Computed values

Within PBEsol at r2SCAN's lattice, F_O–C_O in bixbyite indium oxide (C1-symmetric defect with net charge -1) is found to have an average distance between the defect C atom and 4 neighboring In atoms of 2.131 Å and an average distance between the defect F atom and 2 neighboring In atoms of 2.216 Å.